Calculated properties

| Crystal | Space group | Functional | Result |
|---|---|---|---|
| LiPd | No. 187 | r²SCAN | root-mean-square displacement of Li along one axis at 0 K 0.089 Å; root-mean-square displacement of Pd along one axis at 0 K 0.038 Å |
| half-Heusler ZrIrAs | - | r²SCAN | root-mean-square displacement of Zr along one axis at 0 K 0.032 Å; root-mean-square displacement of Ir along one axis at 0 K 0.029 Å; root-mean-square displacement of As along one axis at 0 K 0.037 Å |
| ScRu2 | P63/mmc | r²SCAN | root-mean-square displacement of Sc along one axis at 0 K 0.047 Å; root-mean-square displacement of Ru along one axis at 0 K 0.036 Å |
| Ba3MgGe2 | No. 72 | r²SCAN | root-mean-square displacement of Ba along one axis at 0 K 0.045 Å; root-mean-square displacement of Mg along one axis at 0 K 0.064 Å; root-mean-square displacement of Ge along one axis at 0 K 0.049 Å |
| Cu2BeSiTe4 | No. 121 | r²SCAN+rVV10 | root-mean-square displacement of Cu along one axis at 0 K 0.050 Å; root-mean-square displacement of Be along one axis at 0 K 0.073 Å; root-mean-square displacement of Si along one axis at 0 K 0.050 Å; root-mean-square displacement of Te along one axis at 0 K 0.038 Å |
| BaLaCuS3 | No. 62 | r²SCAN+rVV10 | root-mean-square displacement of Ba along one axis at 0 K 0.039 Å; root-mean-square displacement of La along one axis at 0 K 0.036 Å; root-mean-square displacement of Cu along one axis at 0 K 0.053 Å; root-mean-square displacement of S along one axis at 0 K 0.052 Å |
| SmOF | No. 62 | r²SCAN | root-mean-square displacement of Sm along one axis at 0 K 0.031 Å; root-mean-square displacement of O along one axis at 0 K 0.053 Å; root-mean-square displacement of F along one axis at 0 K 0.067 Å |
| Ag2MgSiSe4 | No. 121 | r²SCAN+rVV10 | root-mean-square displacement of Ag along one axis at 0 K 0.058 Å; root-mean-square displacement of Mg along one axis at 0 K 0.065 Å; root-mean-square displacement of Si along one axis at 0 K 0.050 Å; root-mean-square displacement of Se along one axis at 0 K 0.048 Å |